the reaction CH3N(CH2)CH2O* + O* → CH3N(CH2)CHO* + OH* on Cu(111) by RPBE//rev-vdW-DF2 (remark: not checked against measurements) -> ΔE$_{r}$ (each adsorbed species calculated separately) -0.93 eV
amorphous InGaO_x (In/Ga = 1/2), O atom (bonded to 2 In and 2 Ga; 3.01 Å from the defect) at an O vacancy (charge +2; the missing O was bonded to 1 In and 2 Ga; nearest metals Ga at 1.8 Å, Ga at 2.2 Å, In at 2.7 Å, Ga at 3.5 Å and Ga at 3.5 Å) by HSE06 on r²SCAN geometries (remark: such values missed their lab check; a learned potential made the glass; includes a lasting rearrangement of the glass) -> ¹⁷O quadrupole coupling constant (C_Q) -3.43 MHz
gaseous TaH⁺, quartet, cation of: tantalum monohydride by ωB97X-D3(BJ) -> zero-point energy 0.123 eV, harmonic vibrational wavenumber 1977 cm-1
a single Sn adatom on graphene, unreacted with the surface by r²SCAN+rVV10 (remark: this method missed its lab check) -> E$_{bind}$ vs. free atom (> 0 if bound) 0.46 eV
dissociative electron attachment to gas-phase TeCl(NCO) forming NCO⁻ and TeCl by CCSD(T)//ωB97X-D3(BJ) (remark: not checked against measurements) -> minimum energy thermochemically required for the reaction at 0 K -1.07 eV
the second transition state in the aqueous cleavage of the Si-O bond of Si(CH=CH2)(OH)2-OSiH3 (a cluster model of a low-k film or a silane's monolayer) by HF with H3O⁺, 3 further explicit waters, etchant at 1 mol/L, its parts already together, associative path; at this point: H transfer by B3LYP-D4/C-PCM -> d(Si–O) for the bond to the leaving group 1.856 Å, magnitude of the imaginary vibrational frequency 425 cm-1
outward migration of atomic nitrogen at the aluminum-terminated (100) surface of RuAl, 1.4 N atoms/nm², from its most stable site up to 2.15 Å deep to that on the surface by BEEF-vdW + harmonic transition-state theory on rescaled rev-vdW-DF2 geometries and vibrations (remark: not checked against measurements) -> common logarithm of the first-order rate constant (s⁻¹) at 200 °C 4.4, common logarithm of the first-order rate constant (s⁻¹) at 300 °C 6.0, common logarithm of the first-order rate constant (s⁻¹) at 400 °C 7.1
amorphous WO$_{3}$ surface bearing 4.1 OH groups per square nanometer, a model of the native oxide on W metal, reaction O-H* + Mo(NtBu)2(NMe2)2 → O-Mo(NtBu)2(NMe2)* + HNMe2 (Mo(NtBu)2(NMe2)2 = bis(tert-butylimido)bis(dimethylamido)molybdenum), 1.46 nm² cell by HSE06-D3(BJ)//r²SCAN+rVV10 (remark: not checked against measurements; one patch of a glass that a learned potential made; other bonds change too; the product isn't quite the equation's) -> reaction energy including product desorption, relative to the separated reactants -1.88 eV
gas-phase reaction MoCl5 + cyclo[OSiH2OSiH2OSiH2OSiH2] → Mo(OSiH2OSiH2OSiH2OSiH2Cl)Cl4, second reactant: a molecular model of a siloxane ring of four Si; surface modeled: silica by PW6B95-D3(BJ)//ωB97X-D3(BJ) (remark: not checked against measurements) -> activation enthalpy at 298 K relative to the separated reactants on the doublet surface 29.9 kJ/mol
SiHMe3 adsorbed on bare Ru(0001), coverage 0.99 per nm², intact by r²SCAN+rVV10 (remark: at best metastable, as a reacted form is lower in r2SCAN+rVV10) -> shortest H-Ru bond length between adsorbate and surface 2.02 Å, largest C-H bond length change upon adsorption 0.033 Å, largest Si-C bond length change upon adsorption 0.016 Å
non-crystalline In–Ga–Zn oxide with [In]:[Ga]:[Zn] = 4:1:1, O atom (neighbours In at 2.12 Å (which has 5 O), In at 2.13 Å (5 O), In at 2.23 Å (6 O), In at 2.62 Å (6 O); 3.22 Å from the defect) at an O vacancy (charge +1; the missing O was bonded to 4 In; nearest metals In at 2.2 Å, In at 2.2 Å, In at 2.3 Å, In at 2.7 Å and In at 3.8 Å) by HSE06 on r²SCAN geometries (remark: not checked against measurements; a learned potential made the glass; it may ionize in a larger cell; this form is never the stable one in HSE06) -> ¹⁷O isotropic hyperfine coupling constant -53.7 MHz, principal value of A(¹⁷O) with the smallest magnitude -47.0 MHz, intermediate-magnitude principal component of the oxygen-17 hyperfine interaction -47.0 MHz, ¹⁷O hyperfine principal value (largest in magnitude) -67.0 MHz
4H-silicon carbide (space group P6$_{3}$mc, hexagonal), complex formed by a substitutional F impurity at the C site and a substitutional B impurity at the C site, 4H polytype, charge +2, Cs symmetry, local vibrational mode: the 2nd highest of 2, in a phonon gap by r²SCAN -> fraction of the mode's kinetic energy localized on the defect's B atom 0.28, fraction of the mode's kinetic energy on a nearby C atom (larger contribution of 2 such atoms) 0.16, squared amplitude of the normalized mass-weighted eigenvector on a nearby C atom (smaller value of 2 such atoms) 0.11, fraction of the mode's kinetic energy on a Si atom 1.97 Å from the defect's B atom 0.07, kinetic energy fraction of the mode localized on the larger contributor of the 2 Si neighbors at 1.91 Å from the defect B 0.03, lesser of the fractional contributions to the mode kinetic energy from the 2 Si neighbours 1.91 Å away from the B of the defect 0.02
W2As3 (space group C2/m), r2SCAN structure, axes b < c < a by LAK -> average Fermi velocity 3.65 ×10⁵ m/s
the reaction C2H4* → CH2CH* + H* on W(110) by harmonic transition-state theory on r²SCAN+rVV10//rev-vdW-DF2 (remark: the same calculation in rev-vdW-DF2 missed its lab check on barriers) -> 200 °C forward rate constant, log10(k/s⁻¹) 10.8, 300 °C forward rate constant, log10(k/s⁻¹) 11.3, 400 °C forward rate constant, log10(k/s⁻¹) 11.6, log10(k$_{rev}$/s⁻¹) at 300 °C, per site at unit coverages 3.7, log10 of the reactive uptake coefficient per gas-surface collision at T = 300 °C 0.0
non-crystalline In–Ga–Zn oxide with [In]:[Ga]:[Zn] = 2:3:1, Ga atom (bonded to 4 O; 2.50 Å from the defect) at interstitial H (charge -1; as a hydroxyl; nearest metals Ga at 2.5 Å, In at 2.5 Å, Ga at 2.6 Å, Ga at 3.0 Å and Ga at 3.0 Å) by r²SCAN (remark: such values missed their lab check; a learned potential made the glass; it may ionize in a larger cell; metals trap two of the electrons, and in HSE06 such forms are almost never as stable as charge +1) -> ⁷¹Ga quadrupole coupling constant (C_Q) 21.8 MHz, quadrupole asymmetry parameter η 0.24
SiO$_{2}$/4H-SiC (polar faces), C atom (bonded to 1 C at 1.31 Å and 2 Si at 1.85 Å; bonded to the added C; 3.3 Å into the 4H-SiC from the interface at the Si face (0001) of 4H-SiC) at interstitial C (charge +1; spin moment 1 μB; 4.3 Å into the 4H-SiC from the interface at the Si face (0001) of 4H-SiC) in a stack by HSE06 (remark: one small model of the interface) -> ground-state IAO charge of C -0.36 e
the reaction Ni(CH2CHCH2)2* + H* → Ni(CH2CHCH2)* + CH3CHCH2* on Ni(111) by optB88-vdW//rev-vdW-DF2 (remark: this method puts whole depositions too far uphill) -> ΔE$_{r}$ (each adsorbed species calculated separately) -0.09 eV
reaction MoH2Cp2(g) + 5 HCHO(g) → Mo(s) + 5 C2H2(g) + 5 CO(g) + 6 H2(g) by RPBE//rev-vdW-DF2 (remark: this method missed its lab check, putting depositions too far uphill) -> ΔE$_{rxn}$ (electronic) 11.31 eV, reaction Gibbs energy at 200 °C with all gaseous species at partial pressures of 1 bar 3.04 eV, reaction Gibbs energy at 300 °C with all gaseous species at partial pressures of 1 bar 1.59 eV, reaction Gibbs energy at 400 °C with all gaseous species at partial pressures of 1 bar 0.13 eV
one sodium atom on a suspended hexagonal BN single layer with a four-atom nanopore centred on a missing N site, its three neighbours also missing, at its deepest site by r²SCAN+rVV10 -> vertical distance from the sheet midplane 0.19 Å, net Bader charge of Na 0.90 e, local magnetic moment on the Na atom from Hirshfeld partitioning 0.01 μB, total magnetic moment 3 μB, minimum Na–N separation 2.46 Å, minimum Na–B separation 2.81 Å
gas-phase reaction Ag(acnac) → Ag + acnac, acnac: 4-methylamino-3-penten-2-onato by CCSD(T)//PBE0-D3(BJ) (remark: not checked against measurements) -> bond dissociation enthalpy (BDE) at 298 K 223.0 kJ/mol
an extra C atom in amorphous WSi2, in one cell, at the most stable site, with nearby atoms Si 1.89, Si 1.91, Si 1.91, W 2.14, W 2.15 Å away, without zero-point energy by RPBE on rescaled r²SCAN geometries (remark: not checked against measurements; a cell of the glass isn't fully settled; a learned potential made the glass) -> solution energy at the most stable site (per atom, from diamond) 0.06 eV
amorphous InGaZnO$_{4}$ generated with a cooling rate of 270 K/ps, O atom (bonded to 1 In, 1 Ga and 2 Zn; 3.79 Å from the defect) at an O vacancy holding two H (charge 0; as two H on metals; the missing O was bonded to 2 In and 2 Zn; nearest metals Zn at 1.8 Å, Zn at 2.0 Å, In at 2.2 Å, Ga at 3.4 Å and Ga at 3.5 Å) by r²SCAN (remark: not checked against measurements; a learned potential made the glass; includes a lasting rearrangement of the glass; with the core hole its sign may differ) -> O 1s binding energy shift without final-state effects, relative to the O average in the defect-free film 0.46 eV, O 1s BE shift (initial state only, same atom, defective minus pristine) -0.07 eV
CH$_{3}$NCCH$_{2}$ adsorbate on the Al/Sc-terminated Al$_{3}$Sc(111) facet by RPBE//rev-vdW-DF2 (remark: the same calculation in rev-vdW-DF2 missed its lab check) -> surface binding energy of the adsorbate, E$_{b}$ (negative if bound) -1.40 eV, ΔE$_{f}$ (vs. CH$_{4}$(g), NH$_{3}$(g), H$_{2}$(g)) 3.97 eV
the gas-phase dissociative ionization e⁻ + TaMeCl4 → TaMeCl3⁺ + Cl + 2 e⁻ by ωB97M-V//ωB97X-D3(BJ) (remark: not checked against measurements) -> minimum energy thermochemically required for the reaction at 0 K 10.65 eV